DFT results

Formula, System, Theory, Remark, ΔE_uptake of the ligand [eV]
α-AlF₃(011̄2) with an added AlF₃ monomer, "reaction Al(PEt3)* + PEt3(g) → Al(PEt3)2* at the added Al atom (originally bonded to 5 F), 1.92 nm² surface cell", ωB97M-V//r2SCAN+rVV10, not checked against measurements; a state may be metastable, -1.56